Computed values

Task: estimate the RPBE//rev-vdW-DF2 result for the surface reaction CH₂_ads → CH_ads + H_ads on single-crystal Ru(101̄1) (remark: not checked against measurements).
Answer: reaction energy with each species adsorbed separately -0.84 eV

Task: estimate the r2SCAN+rVV10 result for the reaction O-SiH(NMe2)2* + NH2 → O-Si(NMe2)2* + NH3 (hydrogen abstraction by a radical; following O-H* + SiH(NMe2)3 → O-SiH(NMe2)2* + HNMe2; the grafted Si is bonded to one O of the surface) on (101)-oriented alpha-cristobalite SiO₂ with a silanol number of 4.9 OH/nm2 (all single silanols) (slab area 1.63 nm² per cell) (remark: not checked against measurements).
Answer: reaction energy after byproduct desorption, relative to the separated reactants -0.68 eV, pre-desorption reaction energy E_rxn (vs. separated reactants) -1.26 eV and gaseous product desorption energy 0.59 eV

Task: estimate the HSE06-D3(BJ)//r2SCAN+rVV10 result for the etch step (*Si)2(*SiH)SiH + H(g) → (*Si)(*SiH)SiH2 + *Si (H• breaking the Si-Si back bond; doped with P; P in place of a subsurface Si, two bonds from the site) on hydrogen-passivated Si(100)-2×1 surface with one hydrogen atom on each dimer atom (supercell cross-section 1.18 nm²) (remark: not checked against measurements; a state is metallic, and so sensitive to the k-mesh; for very heavy doping, and the dopant's effect is uncertain by about 0.1 eV; its electronic state is in doubt).
Answer: energy of reaction (infinitely separated reactants to product) -1.78 eV

Task: estimate the r2SCAN+rVV10//rev-vdW-DF2 result for AlI* + H* → Al* + HI* on the Cu(111) surface (remark: this method puts whole depositions too far uphill).
Answer: reaction energy with each species adsorbed separately 2.09 eV

Q: What does optB88-vdW//r2SCAN+rVV10 give for the reaction AlEt3 → AlEt2* + Et* (AlEt3 = triethylaluminium) at a full inhibitor layer of butanethiol (bound by BuSH → C4H9S* + ½ H2; 5.9 per nm²), less one molecule per cell, on bare (110) face of molybdenum (simulation cell cross-section 1.54 nm²) (remark: not checked against measurements; the inhibitors move aside, over an unknown barrier)?
A: The adsorbed-product state energy with respect to the isolated reactants is 0.76 eV.

Q: What does rev-vdW-DF2 give for the reaction Ti(NH2)CpCl* → TiCpCl* + NH2* on N/Ti-terminated TiN(100) (remark: this method puts whole depositions too far uphill)?
A: The reaction energy with each species adsorbed separately is 1.18 eV.

Q: What does r2SCAN+rVV10//rev-vdW-DF2 give for CH₃* → CH₂* + H* on the N-terminated ε-TaN(101̄1) surface (remark: not checked against measurements)?
A: The reaction energy with each species adsorbed separately is -0.64 eV.

Task: estimate the rev-vdW-DF2 result for the surface reaction CCO_ads → C2_ads + O_ads on single-crystal Rh(111) (remark: not checked against measurements).
Answer: reaction energy with each species adsorbed separately 0.94 eV